Calculated properties

Formula & Symmetry & System & Theory & Remark & Result \\
\hline
MgCd4SeTe4 & R3m & - & PET-OMat-S+D3(BJ) (machine-learned potential) & - & bulk modulus K 41 GPa \\
La$_6$GeSb$_2$ & Amm2 & - & SevenNet-0 (machine-learned potential) & doubtful & bulk modulus K 46 GPa \\
HgBiP & R3m & - & DFT (LDA) & - & lowest optical phonon frequency at Γ (imaginary shown as negative) 39.64 1/cm \\
TaCoNiPt & F-43m & - & HSE12s & doubtful: the cell is unstable against strain in DFT & elastic modulus C$_{11}$ 61.70 GPa; elastic modulus C$_{12}$ 231.8 GPa; elastic modulus C$_{44}$ 127.2 GPa \\
MgCd$_2$SnO$_4$ & Imm2 & at a pressure of 20 GPa & vdW-DF-cx & - & calculated bandgap 0.0 eV \\
Y$_3$CuAg$_2$Sn$_3$ & P-62m & - & DFT (LDA) & - & electronic DOS in a window of about ±0.2 eV centered on the Fermi energy 0.634 states/eV per atom \\
C$_4$H$_{12}$Br$_4$CuN$_2$ & C2/c & at a pressure of 3 GPa & r2SCAN+D3(BJ) & - & V/N 11 A^3/atom \\
TaGeW2Si2 & Amm2 & at 20 GPa & HSEsol & - & electronic DOS in a window of about ±0.2 eV centered on the Fermi energy 0.420 states/eV per atom \\